Simulation summary

formula  space group  method  result
thallium tin trichloride (TlSnCl3)  R-3  LDA  lowest ω_opt(Γ) (< 0 if imaginary) 37.37 cm-1
AuCuIn2Te4  I-42m  PBEsol  bulk modulus K 51 GPa